DFT results

- GaInNAs (R3m), at 1 GPa: optB88-vdW electronic DOS in a window of about ±0.2 eV centered on the Fermi energy 0.239 states/eV per atom